Calculated properties

monoclinic BaSr3Ca2O6 (C2/m) by r2SCAN+D3(BJ) (remark: doubtful: the cell and its end members may not have kept one structure) -> energy of mixing from SrCaO2 and BaSrO2 in the P4/mmm structure 2.831 meV/atom
monoclinic Ba2Sr3CaO6 (C2/m) by r2SCAN0 (remark: doubtful: it includes the strain energy of another functional's geometry) -> energy of mixing from SrCaO2 and BaSrO2 in the P4/mmm structure 2.286 meV/atom